Computed values

formula & symmetry & method & result \\
\hline
AgGa$_{2}$S$_{3}$Cl & No. 8 & PET-MAD-S 1.6 (machine-learned potential) & G$_{VRH}$ 15.96 GPa; Young's modulus (Voigt–Reuss–Hill average) 41.22 GPa; Poisson's ratio ν$_{H}$ in the Hill approximation 0.291; polycrystalline longitudinal sound velocity 3.761 km/s; transverse sound velocity v$_{t}$ of the polycrystalline aggregate 2.042 km/s; Debye characteristic temperature from elastic data 236.9 K \\
Au4CuIn5 & P3m1 & PET-OMat-S (machine-learned potential) & lowest zone-centre optic mode frequency (negative when imaginary) 16.92 cm^-1 \\
AgIn2H7 & R-3m & vdW-DF-cx & enthalpy of formation 0.46 eV atom⁻¹ \\
ordered Hf$_{0.5}$Zr$_{0.5}$Co$_{2}$ & No. 164 & OFR2 & density of electronic states g(E) within roughly 0.4 eV on either side of the Fermi level 1.236 states/eV per atom; spin polarisation of the electronic states near the Fermi level -34.83 %; maximum spin magnetic moment on a single atom 1.031 Bohr magnetons \\